Calculated properties

Within r2SCAN+rVV10 with HSE06 band edges, a substitutional carbon impurity at the arsenic site in As4 Cd1 Mg1 Sn2 (#82) (optimal growth conditions for forming the defect) is found to have a defect formation energy at mid-gap of 2.89 eV.
Within r2SCAN with HSE06 band edges, S on P's site in β-RuP4 (P-1) (site 2i at 0.27 0.43 0.45, in the growth that favours it most) (remark: further charges may be stable) is found to have a defect formation energy at mid-gap of 0.65 eV.
Within r2SCAN with HSE06 band edges, a substitutional silicon impurity at the antimony site in Li3 O6 Sb1 Zn2 (#12) (optimal growth conditions for forming the defect) (remark: further charges may be stable) is found to have a defect formation energy at mid-gap of 1.74 eV.
La on Sr's site in SrCa3Te4 (Cmmm) (in the growth that favours it most) was studied in r2SCAN+rVV10 with HSE06 band edges, where its defect formation energy at mid-gap equals -0.59 eV.
Within r2SCAN with HSE06 band edges, lithium in an interstitial position in MgCN₂ (magnesium cyanamide) (#166) (optimal growth conditions for forming the defect) (remark: further charges may be stable) is found to have a defect formation energy at mid-gap of 1.31 eV.
A substitutional beryllium impurity at the aluminum site in Al1 Cl6 I1 (#4) (atomic chemical potentials pinned by the products of host decomposition) was studied in r2SCAN+rVV10 with HSE06 band edges (remark: further charges may be stable), where its defect formation energy at mid-gap equals 0.18 eV.
A substitutional chlorine impurity at the oxygen site in monoclinic zirconia (#14) (Wyckoff site 4e at 0.43, 0.17, 0.66, growth conditions giving the lowest defect formation energy) was studied in r2SCAN with HSE06 band edges (remark: further charges may be stable), where its defect formation energy at mid-gap equals 0.64 eV.
Within r2SCAN with HSE06 band edges, a nitrogen monovacancy in Al3 N4 Y1 (#8) (Wyck. 2a, frac. coords. 0.57 0 0.27, most defect-favoring growth limit) (remark: further charges may be stable) is found to have a defect formation energy at mid-gap of -0.19 eV.